| crystal | space group | functional | remark | Ba$_{3}$PbO–Ca$_{3}$PbO mixing energy (Pm-3m endmembers as reference) [meV per atom] |
|---|---|---|---|---|
| Ba2CaPbO | P4/mmm | PW91 | doubtful: it includes the strain energy of another functional's geometry | 62.55 |